Formula, Symmetry, Case, Method, Remark, Result
HgS4TeZn4, "R3m, #160", -, DFT-r2SCAN, -, volume 23 Å³ per atom
As3Cu2PY2Zn2, "Cm, #8", -, HISS, -, calculated band gap 0.7 eV
AuCsF6, "R-3m, #166", +1% biaxial strain in the (0001) plane, r²SCAN+SOC, -, volume 19 Å³ per atom
Al2BaO4, "Ama2, #40", -, DFT-r2SCAN, without LO-TO splitting, top optical phonon 946 cm⁻¹
Bi2O4Sr, "C2/m, #12", +2% uniaxial strain along [001], HSE06+D3(BJ), -, volume 17 Å³ per atom
CoCu8, I4/mmm, on the lattice of CoNi8, HISS, -, calculated band gap 0.0 eV
N4O2Ti3Zr, "Cm, #8", -, MS-B86bl, doubtful: it includes the strain energy of another functional's geometry, energy of formation -1.8 eV per atom
AuCdCs2I, "P4/nmm, #129", at 8 GPa, HSEsol+SOC, -, calculated band gap 0.0 eV